DFT results

crystal & symmetry & case & functional & remark & result \\
\hline
LaAuO$_{2}$ & R$\bar{3}$m & - & HSE06 & - & density 7.907 g/cm3; mean NN distance 2.112 Å; cell length a 3.865 Å; lattice constant c 17.91 Å; average nearest-neighbor distance at the 2-coordinate Au site 2.004 Å \\
Na$_{3}$TaSe$_{3}$S & Cm & - & HSE06 & - & hole eff. mass (directional harmonic avg.) 1.732 m₀; G$_{Hill}$ 5.69 GPa; modulus of elasticity (Hill average) 15.64 GPa; maximum zone-centre phonon frequency ω$_{max}$ of the modelled cell 415.3 cm⁻¹; energy of mixing ΔE$_{mix}$ (reference states: Na$_{3}$TaS$_{4}$ and Na$_{3}$TaSe$_{4}$, both in space group I$\bar{4}$2m) -0.006 meV/atom; VRH Poisson's ratio 0.375 \\
RbKMg2Sb2 & P4mm & - & PBEsol & - & enthalpy of formation -0.58 eV atom⁻¹ \\
MgSnP$_{2}$ & I$\bar{4}$2d & - & HSE06 & - & theoretical band-gap energy 2.13 eV \\
BaNiO3 & Pm-3m & - & rev-vdW-DF2+SOC & doubtful & magnetic moment 0.21 Bohr magnetons per atom \\
MnRu$_{2}$Bi & Immm & - & HSE12s & - & magnetic moment 1.11 Bohr magnetons per atom \\
Ga$_{2}$Al$_{4}$PNAs$_{4}$ & Cm & shear strain of +1.5% between the [001] and [010] directions & r²SCAN & without LO-TO splitting & highest Γ-point phonon frequency 617 cm⁻¹ \\
CeOsSi$_{3}$ & I4mm & - & optPBE-vdW & - & lowest zone-center optical phonon frequency (negative if imaginary) 103.3 cm⁻¹ \\
BaSr$_{2}$Mg & Fm$\bar{3}$m & - & vdW-DF3-opt2 & doubtful & D(E) averaged from about 0.2 eV below to about 0.2 eV above E$_{F}$ 0.992 states/eV per atom; Fermi velocity averaged over the Fermi surface 3.000 10⁵ m/s \\
Ca2AgAuP2 & C2/m & - & optB88-vdW & - & D(E) averaged from about 0.4 eV below to about 0.4 eV above E$_{F}$ 0.166 states/eV per atom \\
Sc$_{5}$AgS$_{8}$ & F$\bar{4}$3m & - & TPSS & - & theoretical band-gap energy 1.53 eV \\
W$_{4}$Se$_{5}$STe$_{2}$ & Cm & - & SCAN & - & theoretical band-gap energy 0.83 eV \\
CrMo2Fe6Si3 & Immm & - & r²SCAN & doubtful: it relaxed to a cell whose proportions differ from the given one's by over 8% & enthalpy of formation -0.05 eV atom⁻¹ \\
KNa2PO3S & Cm & - & MGGAC & - & m$_{e}$* 0.44 m₀ \\
Nb$_{5}$W & C2/m & - & OFR2 & - & D(E) averaged from about 0.2 eV below to about 0.2 eV above E$_{F}$ 1.222 states/eV per atom \\
Mg$_{3}$GeO & Pm$\bar{3}$m & - & MACE-MPA-0 (machine-learned potential) & without LO-TO splitting & highest Γ-point phonon frequency 399 cm⁻¹ \\
GaAl$_{5}$P$_{6}$ & Pmm2 & at the lattice parameters of GaAl$_{5}$As$_{6}$ & r²SCAN & - & mean NN distance 2.456 Å; average nearest-neighbor distance at the 4-coordinate P site 2.457 Å \\
MgHfAg$_{4}$ & Cmmm & - & HSE06 & - & D(E) averaged from about 0.2 eV below to about 0.2 eV above E$_{F}$ 0.335 states/eV per atom; G$_{Hill}$ 28.39 GPa; modulus of elasticity (Hill average) 77.76 GPa; VRH Poisson's ratio 0.369; v$_{L}$ (polycrystal) 3.772 km/s; polycrystalline shear wave velocity 1.717 km/s \\
Mn2C & I4/mcm & - & LAK & - & D(E) averaged from about 0.4 eV below to about 0.4 eV above E$_{F}$ 0.496 states/eV per atom; degree of spin polarisation around E$_{F}$ 10.37 %; highest spin magnetic moment among all atomic sites 2.928 μB \\
MgTlBiCl$_{6}$ & P312 & - & LDA & doubtful: it relaxed to a cell whose proportions differ from the given one's by over 8%; without LO-TO splitting & highest Γ-point phonon frequency 297 cm⁻¹ \\
PtMgIn & F-43m & - & LDA & doubtful & energy of mixing ΔE$_{mix}$ (reference states: PtIn$_{2}$ and PtMg$_{2}$, both in space group Fm$\bar{3}$m) -51.56 meV/atom \\
CuNi$_{2}$Si & P4/mmm & - & r²SCAN & - & D(E) averaged from about 0.4 eV below to about 0.4 eV above E$_{F}$ 0.481 states/eV per atom \\
RuAsSe & P2$_{1}$/c & - & PET-OMAD-S (machine-learned potential) & - & G$_{Hill}$ 91.13 GPa; modulus of elasticity (Hill average) 225.4 GPa; VRH Poisson's ratio 0.237; v$_{L}$ (polycrystal) 5.694 km/s; polycrystalline shear wave velocity 3.343 km/s; Θ$_{D}$ (elastic) 426.5 K \\
Sr$_{2}$ZnO$_{2}$Br$_{2}$ & C2/m & - & HLE16 & - & m$_{e}$* 0.50 m₀ \\